Calculated properties

Q: What does PBEsol on r²SCAN geometries give for a chromium-for-nickel substitution (Cr_Ni) in Al₃Ni₂ in P3̄m1 (remark: not checked against measurements)?
A: The solution energy (against bulk Cr and bulk Ni) is 2.71 eV.

Q: What does DFT (r2SCAN) give for a near-interface Si dangling-bond defect backed by one Si and two O in SiO₂ on Si(111) (1.4 Å into the amorphous SiO2 from interface 1, total charge 0, reaction: Si• + HF → Si-F + H) (remark: one path at one site in one model; the released atom ends up bonded, not free; not checked against measurements)?
A: The forward barrier is 0.11 eV.

Task: estimate the hybrid DFT (HSE06) result for an O atom (bonded to 2 Al at 1.84 to 1.96 Å and 1 In at 2.21 Å; 2.0 Å from the defect's centre; 0.5 Å into the amorphous Al2O3 from the interface) at an O vacancy (charge 0; 0.1 Å into the amorphous Al2O3 from the interface) in a stack of amorphous Al₂O₃ on the (001) surface of bixbyite In₂O₃ (remark: one small model of the interface; includes a wider rearrangement of the stack).
Answer: intrinsic-atomic-orbital (IAO) charge of O (ground state) -0.83 e

Task: estimate the r²SCAN ΔSCF result for amorphous Ga-Zn oxide (Ga:Zn = 2:1) (defect-free) (remark: such values missed their lab check; a learned potential made the glass).
Answer: change in the mean binding-energy difference O 1s less Zn 2p (relative to crystalline ZnO, highest of 8 quenched samples) 0.09 eV and scatter (1σ) of the change in the mean binding-energy difference O 1s less Zn 2p (over 8 quenched samples) 0.07 eV

Q: What does HSE06 ΔSCF on r²SCAN+rVV10 geometries give for a surface Zn atom (bonded to 4 O; 1.3 Å below the adsorbate-free surface's top heavy atom) beside intact adsorbed H2S on hydroxylated wurtzite ZnO(0001), with 5.6 bridging OH per nm² (coverage 0.92 per nm²) (remark: its lab check passed, but had no case like this; the slab has an unscreened polarization field; the slab's own field lowers the top's lines by roughly 0.2 eV against the substrate's; its calibration, in a metal, may not carry over; at best metastable, as a reacted form is lower; a bond of the surface opens)?
A: The core-level Zn 2p3/2 binding energy (from the vacuum level of the adsorbate-free surface, calibrated to one measured line) is 1024.80 eV.

Q: What does r²SCAN+rVV10 give for a free-standing (1̄11) slab of monoclinic (P21/c) ZrO₂ with 6 cation layers (bare, doped with 1 La for Zr and 1 F for O per 44 Å² cell, dopants in the middle layers) (remark: not checked against measurements)?
A: The solution energy (taking up hexagonal La2O3 and HF and giving off monoclinic ZrO2 and H2O) is 0.004 eV per La and the magnitude of the change on doping in the vacuum-level step is 0.38 eV.

Q: What does ωB97X-D3(BJ) give for the reactant complex of the gas-phase abstraction Cu(P(CH3)3)Cp + CH3 → Cu(P(CH2)(CH3)2)Cp + CH4 (spin-1/2 state)?
A: The C-H distance (bond that the reaction breaks) is 1.10 Å, the C-H Mayer bond order (bond that the reaction breaks) is 0.93, the C-H distance (bond that the reaction forms) is 2.88 Å and the C-H Mayer bond order (bond that the reaction forms) is 0.02.

Q: What does binary-encounter-Bethe (BEB) theory on G0W0 levels//ωB97X-D3(BJ) give for gaseous FeCl(CO)4 (name: tetracarbonylchloroiron) (remark: not checked against measurements)?
A: The electron-impact ionization rate coefficient (Maxwellian electrons, kT = 2 eV) is 4.4e-16 m³/s, the electron-impact ionization rate coefficient (Maxwellian electrons, kT = 3 eV) is 3.2e-15 m³/s, the electron-impact ionization rate coefficient (Maxwellian electrons, kT = 5 eV) is 2e-14 m³/s and the electron-impact ionization rate coefficient (Maxwellian electrons, kT = 10 eV) is 1.1e-13 m³/s.

Q: What does DFT (r2SCAN) give for vanadium (V, which isn't a vacancy) on Si's site next to a vacancy of C in 4H-SiC in P63mc (on the hexagonal site of C and the quasi-cubic site of Si, net spin 1 μB at charge +2 and 2 μB at charge +1, in a metastable form at charge +1)?
A: The mass-weighted displacement ΔQ between the charge states (+2/+1) is 1.06 amu^½ Å and the largest displacement of an atom between the charge states (+2/+1) is 0.12 Å.

Q: What does DFT (r2SCAN) give for a Ga atom (bonded to 4 O; 3.90 Å from the defect) at an O vacancy (charge +2; the missing O was bonded to 2 Ga and 1 Zn; nearest metals Zn at 1.6 Å, Ga at 2.2 Å, Ga at 2.6 Å, Zn at 3.2 Å and Ga at 3.3 Å) in amorphous Ga-Zn-O with Ga:Zn = 1:1 (remark: not checked against measurements; a learned potential made the glass; includes a lasting rearrangement of the glass; without the cell's charged background, about 0.2 eV higher per unit of positive charge; with the core hole its sign may differ)?
A: The initial-state Ga 1s binding-energy shift (relative to its element's mean in the defect-free film) is 0.52 eV and the initial-state Ga 1s binding-energy shift (relative to the same atom without the defect) is 0.32 eV.

Q: What does LC-ωPBE-D3(BJ)/SMD//B3LYP-D4 give for the breaking of the Mo-O bond in a cluster model of MoO₃, MoO₂(OH)-OMoO₂OH, on reaction with H₃PO₄ in the aqueous phase (1 more explicit water molecule(s), etchant 1 M, mechanism in which the metal first takes up the new group) (remark: this method missed its lab check; includes the metal's uptake of water; the metal may hold too few waters; forms with a further bridge, which can be much lower, were left out)?
A: The Gibbs energy of the first transition state relative to the separated reactants (Mo-O forms, 25 °C) is 3.2 kJ/mol, the Gibbs energy of the intermediate relative to the separated reactants (with the bond whole and a new group other than water on the metal, 25 °C) is -19.8 kJ/mol, the Gibbs energy of the second transition state relative to the separated reactants (Mo-O breaks and H transfer, 25 °C) is 16.1 kJ/mol and the Gibbs energy of the product complex relative to the separated reactants (25 °C) is 12.4 kJ/mol.

Task: estimate the DFT (r2SCAN) result for the oxygen interstitial (O_i) in the vicinity of the SiO₂–4H-SiC(112̄0) interface (site in a-SiO₂ at 1.0 Å from interface no. 2, coordinated by 2 Si in the +2 state and by 2 Si in the -2 state) (remark: one site in one model; includes a wider rearrangement of the stack; the defect moves or rebonds away from this site; its depth differs with its charge; the same calculation in HSE06 missed its lab check).
Answer: effective correlation energy U (charge +1) 0.56 eV

Q: What does DFT (r2SCAN) give for a tantalum–carbon defect pair (Ta_Hf–C_O) in monoclinic hafnia (defect charge +3, O site with CN = 3, host d(O–Hf) = 2.04–2.14 Å)?
A: The Bader charge of Hf (one atom 3.1 Å from the defect's centre) is 2.65 e, the Bader charge of Hf (one atom 3.2 Å from the defect's centre) is 2.63 e, the Bader charge of Hf (one atom 3.3 Å from the defect's centre) is 2.60 e, the Bader charge of O (one atom 3.4 Å from the defect's centre) is -1.32 e, the Bader charge of O (one atom 3.8 Å from the defect's centre) is -1.29 e and the Bader charge of O (one atom 3.9 Å from the defect's centre) is -1.35 e.

Q: What does binary-encounter-Bethe (BEB) theory on G0W0 levels//ωB97X-D3(BJ) give for gaseous InH2(tBu) (name: (tert-butyl)dihydridoindium) (remark: not checked against measurements)?
A: The electron-impact ionization rate coefficient (Maxwellian electrons, kT = 2 eV) is 5.3e-16 m³/s, the electron-impact ionization rate coefficient (Maxwellian electrons, kT = 3 eV) is 4e-15 m³/s, the electron-impact ionization rate coefficient (Maxwellian electrons, kT = 5 eV) is 2.5e-14 m³/s and the electron-impact ionization rate coefficient (Maxwellian electrons, kT = 10 eV) is 1.2e-13 m³/s.

Q: What does rev-vdW-DF2 give for Si2H6 adsorbed on Ru/Si-terminated CsCl-type RuSi(110) precovered with 14.4 Si per nm² (0.97 nm² cell) (remark: this method missed its lab check on clean surfaces; an adsorbate has partly split; it may split as it lands; it binds differently on the clean surface)?
A: The change in adsorption energy from the clean surface (positive if weaker) is 2.47 eV.

Task: estimate the ωB97M-V/SMD//B3LYP-D4 result for the aqueous cleavage of the Ge-F bond of Ge(OH)3-F by F⁻ (associative attack at 1 molar etchant, with 3 more water molecules included explicitly) (remark: this method missed its lab check).
Answer: gas-phase electronic part of the Gibbs energy barrier at 25 °C 44.6 kJ/mol, continuum solvation part of the Gibbs energy barrier at 25 °C -2.8 kJ/mol, zero-point part of the Gibbs energy barrier at 25 °C -4.3 kJ/mol, thermal enthalpy part of the Gibbs energy barrier at 25 °C -1.9 kJ/mol and entropic (-TΔS) part of the Gibbs energy barrier at 25 °C 1.3 kJ/mol